{"formula": "amorphous form of InGaZnO₄", "case": "O atom (bonded to 1 In, 1 Ga and 1 Zn; to 2 In, 1 Ga and 1 Zn without the defect; 2.47 Å from the defect) at interstitial H (charge -1; as H on metal; nearest metals In at 1.9 Å, In at 2.2 Å, Ga at 2.6 Å, Ga at 2.6 Å and Zn at 2.8 Å)", "xc": "HSE06 on r²SCAN geometries", "remark": "such values missed their lab check; a learned potential made the glass; usually not the lowest form at this charge", "¹⁷O NMR quadrupolar coupling parameter C_Q [MHz]": 4.26}